Computed values

According to r2SCAN+rVV10, Lu-doped wurtzite AlN with Lu on 16.7% of cation sites ((0001) film at -2% biaxial strain, one quasi-random Al40Lu8N48 cell) (remark: this method missed its lab check) has a piezoelectric coupling coefficient kt^2 of 5.8 %.
At the DFT-LDA level, wurtzite GaN with Be on 4.17% of the cation sites and O on 4.17% of the anion sites (stress-free, one quasi-random Ga46Be2N46O2 cell) (remark: not checked against measurements) shows a piezoelectric coupling coefficient kt^2 of 1.8 %.
According to r2SCAN+rVV10, Y-doped wurtzite Al0.75Sc0.25N with Y on 2.08% of cation sites (stress-free, one quasi-random Al35Sc12YN48 cell) (remark: this method missed its lab check) has a piezoelectric coupling coefficient kt^2 of 15.8 %.
According to DFT-LDA, In-doped wurtzite AlN with In on 16.7% of cation sites ((0001) film at 0% biaxial strain, one quasi-random Al40In8N48 cell) (remark: the same calculation in r2SCAN+rVV10 missed its lab check) has a piezoelectric coupling coefficient kt^2 of 6.2 %.